DFT results

When S on O's site next to S on O's site in monoclinic HfO2 (P21/c) (charge +1, spin 1/2, on the O site with 3 Hf at a mean 2.08 Å and the O site with 3 Hf at a mean 2.08 Å, about C1 symmetry, nucleus: Hf with 6 O at 2.04 to 2.26 Å and 1 S at 2.60 Å, 2.6 Å from the atom with the most spin) is calculated with PBEsol on HSE06 geometries (remark: this charge is never the stable one), the net spin on the atom (in its Voronoi cell) is 0.002 electrons. When a defect pair of substitutional Ti on the Al site and substitutional Si on the Al site in 2H-aluminum nitride (charge +1, spin 1/2, about C1 symmetry, nucleus: Si with 4 N at 1.75 to 1.78 Å, part of the defect, 3.19 Å from the atom with the most spin) is calculated with hybrid DFT (HSE06), the net spin on the atom (in its Voronoi cell) is 0.007 electrons, the net s spin on the atom (in its PAW sphere) is 0.002 electrons, the net p spin on the atom (in its PAW sphere) is 0.003 electrons and the net d spin on the atom (in its PAW sphere) is 0.001 electrons.